## Ti3RuGa2Ge3 (space group P1)
DFT (r2SCAN) results
E_form: -0.54 eV/atom

## AuGaHfO3 (space group P2_1/c, no. 14)
DFT (r2SCAN) results
D_calc: 10.21 g/cm³
ΔE vs. competing phases: 52 meV/atom

## AuHfTiO5 (space group P1, no. 1)
r2SCAN+U results
net spin moment: 0.00 μB/atom

## Cu9Ge (space group P-1)
DFT (r2SCAN) results
D_calc: 9.09 g/cm³
ΔE vs. competing phases: 4 meV/atom
E_coh: 3.89 eV/atom
density of states at the Fermi level: 0.28 per eV per atom